First-principles data

clean Co(0001) vs. amorphous SiO₂ with 4.1 OH/nm², initial uptake of tricarbonyl(trimethylenemethane)ruthenium with no inhibitor, under 10 Pa of precursor by transition-state theory on r2SCAN+rVV10 (no better than guessing on published processes) (remark: this method missed its lab check on sticking probabilities; first steps on ideal surfaces, not a film's selectivity; one patch of a glass that a learned potential made; the reference surface relaxed to a lower form; the slab has a lower form; this approach missed its lab check on selectivity; uptake on Co(0001) may be too high) → log10 of the relative uptake rate on Co(0001) versus SiO₂ at 150 °C 7.6